Rb2NaMoF6 (Fm-3m)
functional: r2SCAN+U
site-averaged Mo spin moment (incl. induced contributions): 3 Bohr magnetons

Sc2ZrAl5 (I4/mmm)
functional: r2SCAN
site-averaged Sc spin moment (incl. induced contributions): 0.31 Bohr magnetons

Cu2AsPO7 (Cm)
functional: r2SCAN+U
site-averaged Cu spin moment (incl. induced contributions): 1 Bohr magnetons

Tl2NiSnO6 (C2)
functional: r2SCAN+U
site-averaged Ni spin moment (incl. induced contributions): 2 Bohr magnetons